[r2SCAN meta-GGA] orthorhombic Ru2RhGe3 (201) in P2_12_12_1: work function = 4.84 eV
[r2SCAN meta-GGA] NbAg2 in Cmme, (001) surface: work function = 3.95 eV
[r2SCAN meta-GGA] tetragonal TiVSb4 (101) in P4/mcc: work function = 4.30 eV
[r2SCAN meta-GGA] tetragonal ScMgFe2Ir4 (112) in P4/mmm: work function = 4.49 eV